Computed values

Mo4GaS8 [F-43m], (001) surface, 4.8 Å film / DFT (LDA) / density of states within about 0.2 eV of the Fermi level: 0.391 states/eV per atom / largest spin moment on one atom: 0.000 μB
Pt3NiAl6(11-20) surface [P3m1, no. 156], t_film = 8.3 Å / DFT (PBE) (remark: doubtful) / density of states within about 0.2 eV of the Fermi level: 0.401 states/eV per atom
LaFeSi [P4/nmm, no. 129] / DFT (PBE) / density of states within about 0.2 eV of the Fermi level: 0.891 states/eV per atom
Ru3Co [C2/m] / DFT (r2SCAN) / density of states within about 0.2 eV of the Fermi level: 1.017 states/eV per atom
Sn, (100)-oriented film, t ≈ 9 Å, outermost Sn atoms replaced with Ge / DFT (PBEsol) / density of states within about 0.2 eV of the Fermi level: 0.546 states/eV per atom
WMo2C3(010) surface [Cm, no. 8], t_film = 8.7 Å / rev-vdW-DF2 / density of states within about 0.2 eV of the Fermi level: 0.422 states/eV per atom
TaWGeSi3 [Amm2, no. 38] / optB86b-vdW / density of states within about 0.2 eV of the Fermi level: 0.246 states/eV per atom
PdNiGe2(010) surface [Pmc21, no. 26], t_film = 12.0 Å / DFT (PBEsol) / density of states within about 0.2 eV of the Fermi level: 0.472 states/eV per atom
Ti2AgIn [P4mm], (110) surface, 7.0 Å film / revPBE / density of states within about 0.2 eV of the Fermi level: 1.390 states/eV per atom
TiSe(001) surface [Pnma, no. 62], t_film = 15.7 Å / PW91 / density of states within about 0.2 eV of the Fermi level: 0.934 states/eV per atom
RuCuAl4(100) surface [I422, no. 97], t_film = 11.9 Å / rev-vdW-DF2 / density of states within about 0.2 eV of the Fermi level: 0.462 states/eV per atom
IrNiGaBi(010) surface [Pmn21, no. 31], t_film = 10.5 Å / DFT (r2SCAN) / density of states within about 0.2 eV of the Fermi level: 0.600 states/eV per atom